We ran PET-OMat-S (machine-learned potential) on tetragonal TiCoGe2 (P4/nmm) and found that its single-crystal elastic constant C44 is 79.83 GPa, its Poisson's ratio from the Hill-averaged bulk and shear moduli is 0.247, its aggregate compressional wave velocity VP is 5.530 km/s, its transverse sound velocity vt of the polycrystalline aggregate is 3.204 km/s and its Debye temperature from elastic wave velocities is 432.5 K.